First-principles data

formula & case & theory & remark & result \\
\hline
bare TiO$_2$(110) in the rutile structure & ordered monolayer of the phosphonic acid C11H25O3P (R-PO(OH)2 → RPO3H* + H*, R = undecyl, H* on a surface anion) & BEEF-vdW on rev-vdW-DF2 geometries & not checked against measurements; sensitive to the slab's thickness; a small difference, which magnifies errors; at one density or more, not every molecule is bonded to the surface; at one density or more, protons moved, so the layer isn't quite the equation's product & reaction energy ΔE$_r$ per molecule inserted into the monolayer (from 3.49 to 5.23 molecules/nm², negative if downhill) -0.9 eV \\
clean TiN(100) & ordered monolayer of the thiol C8H18S (R-SH → RS* + ½ H2, R = octyl) & optB88-vdW on rev-vdW-DF2 geometries & not checked against measurements; a small difference, which magnifies errors & reaction energy ΔE$_r$ per molecule inserted into the monolayer (from 3.20 to 3.74 molecules/nm², negative if downhill) -1.7 eV \\
clean GaN(10$\bar{1}$0) & ordered monolayer of the carboxylic acid C12H25NO2 (R-COOH → RCOO* + H*, R = 11-aminoundecyl, H* on a surface anion) & optB88-vdW on rev-vdW-DF2 geometries & not checked against measurements; a small difference, which magnifies errors & reaction energy ΔE$_r$ per molecule inserted into the monolayer (from 2.43 to 3.04 molecules/nm², negative if downhill) -5.1 eV; reaction energy ΔE$_r$ per molecule inserted into the monolayer (from 3.04 to 4.06 molecules/nm², negative if downhill) -3.6 eV \\
clean Al(111) single-crystal surface & ordered monolayer of the thiol C6H5F9S (R-SH → RS* + ½ H2, R = 1H,1H,2H,2H-perfluorohexyl) & r2SCAN+rVV10 on rev-vdW-DF2 geometries & not checked against measurements; a thicker slab binds a little more weakly; a small difference, which magnifies errors & reaction energy ΔE$_r$ per molecule inserted into the monolayer (from 2.42 to 2.90 molecules/nm², negative if downhill) -1.8 eV; reaction energy ΔE$_r$ per molecule inserted into the monolayer (from 2.90 to 3.63 molecules/nm², negative if downhill) -2.4 eV \\
clean Pd(111) single-crystal surface & ordered monolayer of the carboxylic acid C11H5F17O2 (R-COOH → RCOO* + ½ H2, R = 1H,1H,2H,2H-perfluorodecyl) & rev-vdW-DF2 & not checked against measurements; r2SCAN+rVV10's magnetism here may be an artefact; a small difference, which magnifies errors & reaction energy ΔE$_r$ per molecule inserted into the monolayer (from 3.05 to 3.81 molecules/nm², negative if downhill) -0.5 eV \\
bare tetragonal SrTiO3(001), SrO-ended & ordered monolayer of the amine C6H7N (R-NH2 → RNH2*, R = phenyl) & rev-vdW-DF2 & not checked against measurements; a small difference, which magnifies errors; at one density or more, protons moved, so the layer isn't quite the equation's product & reaction energy ΔE$_r$ per molecule inserted into the monolayer (from 2.20 to 3.30 molecules/nm², negative if downhill) -0.9 eV; reaction energy ΔE$_r$ per molecule inserted into the monolayer (from 3.30 to 4.95 molecules/nm², negative if downhill) -0.8 eV \\
clean Rh(111) single-crystal surface & ordered monolayer of the phosphonic acid C4H11O3P (R-PO(OH)2 → RPO3* + H2, R = butyl) & BEEF-vdW on rev-vdW-DF2 geometries & not checked against measurements; a small difference, which magnifies errors & reaction energy ΔE$_r$ per molecule inserted into the monolayer (from 3.22 to 4.02 molecules/nm², negative if downhill) -0.4 eV; reaction energy ΔE$_r$ per molecule inserted into the monolayer (from 4.02 to 4.60 molecules/nm², negative if downhill) 0.5 eV \\
clean β-Ga$_2$O$_3$ (010) surface & ordered monolayer of the thiol C8H18S (R-SH → RS* + H*, R = octyl, H* on a surface anion) & r2SCAN+rVV10 on rev-vdW-DF2 geometries & not checked against measurements; the uncoated surface has a lower, rebuilt form; a small difference, which magnifies errors & reaction energy ΔE$_r$ per molecule inserted into the monolayer (from 1.46 to 2.91 molecules/nm², negative if downhill) -2.4 eV; reaction energy ΔE$_r$ per molecule inserted into the monolayer (from 2.91 to 4.37 molecules/nm², negative if downhill) -2.0 eV \\